Within TASK, a V_O + NH complex near the a-HfO2/a-SiO2 interface (1.2 Å deep in a-HfO2, measured from interface 1) (remark: one site in one model; a metastable level in HSE06; the passivant doesn't stay bonded at the defect; the defect moves or rebonds away from this site; includes a wider rearrangement of the stack; an unsure charge correction; its depth differs with its charge; the same calculation in HSE06 missed its lab check) is found to have a transition level above valence band of amorphous HfO2 (+5/+4) of 1.95 eV.
Within HISS, O_i point defect near the interface of a-HfO2 on a-Al2O3 (5.1 Å from interface 2 in a-Al2O3, bonded to 2 O for q = +2 and to 3 Al for q = -2) (remark: one site in one model; a metastable level in HSE06; its depth differs with its charge; the same calculation in HSE06 missed its lab check) is found to have a transition level above valence band of amorphous HfO2 (+2/+1) of 1.40 eV.